Simulation summary

Formula	Symmetry	Functional	Result
Nb13Pt3	Amm2	r²SCAN	mean Bader charge (Nb) 0.36 e; mean Bader charge (Pt) -1.54 e
Cu3Mg3(AsO4)4	P2_1/c	r²SCAN	magnetisation 0.037 T
YAgZnAl	F-43m	r²SCAN	mean Bader basin volume (Y) 15.1 Å³; mean Bader basin volume (Ag) 23.5 Å³; mean Bader basin volume (Zn) 20.0 Å³; mean Bader basin volume (Al) 16.8 Å³
Ti6IrGa	Pm-3	r²SCAN	sizes of spin moments (with spin-orbit coupling, Ti) 0.46 μB; net spin moment (with spin-orbit coupling) 3.79 μB per formula unit
W3FeB3	Cmcm	r²SCAN	shear modulus 202 GPa; Young's modulus 505 GPa; Poisson ratio 0.25; density 14.7 g/cm³; hydrostatic bulk modulus 337 GPa; universal anisotropy index 0.24
LaCuZnFeO6	Pc	r2SCAN+U shifted to the HSE06 gap	refractive index at 589 nm (perpendicular to the ab plane) 2.99; refractive index at 589 nm (along b) 4.17; refractive index at 589 nm (along a) 4.07
La2Mg4NiRh	Amm2	r²SCAN	mean Bader charge (La) 1.08 e; mean Bader charge (Mg) 0.98 e; mean Bader charge (Ni) -2.83 e; mean Bader charge (Rh) -3.25 e
C6H2KN3O7	P21/m	r2SCAN+rVV10	electron mass (along b) 5.2 m_e; electron mass (at 14° from a) 5.5 m_e; electron mass (at 14° from the normal to the ab plane) 11 m_e
Cu2PdGeS4	I-42m	r²SCAN	formation energy -0.34 eV/atom
Pr2Zn6Ge3	P-62m	r²SCAN	elastic constant (C11) 167 GPa; elastic constant (C12) 47.2 GPa; elastic constant (C13) 45.6 GPa; elastic constant (C33) 153 GPa; elastic constant (C44) 56.2 GPa
MgVNi6	P4/mmm	r²SCAN	magnetic moment 0.07 μB/atom
Na2CdUBr8	P2/m	r2SCAN+U shifted to the HSE06 gap	refractive index at 589 nm (at 34° from a) 1.82; refractive index at 589 nm (along b) 1.87; refractive index at 589 nm (at 38° from c) 1.90
Mg3CuAg2In3	P-62m	r²SCAN	permittivity at 633 nm (ε1) -15; permittivity at 633 nm (ε2) 33
chalcopyrite silver gallium selenide	-	r²SCAN	field gradient Vzz (Ag) 4.61 ×10²¹ V/m²; field gradient's asymmetry (Ag) 0.00; field gradient Vzz (Ga) -0.039 ×10²¹ V/m²; field gradient's asymmetry (Ga) 0.00; quadrupole coupling size (Ga) 0.160 MHz; highest NQR line (Ga) 0.080 MHz
BiGaO2S	P4mm	r²SCAN	elastic constant (C11) 185 GPa; elastic constant (C12) 122 GPa; elastic constant (C13) 61.7 GPa; elastic constant (C33) 145 GPa; elastic constant (C44) 30.0 GPa; elastic constant (C66) 106 GPa
C10H12S4	P-1	r2SCAN+rVV10	elastic constant (C45) 1.3 GPa; elastic constant (C46) 6.1 GPa; elastic constant (C56) 0.8 GPa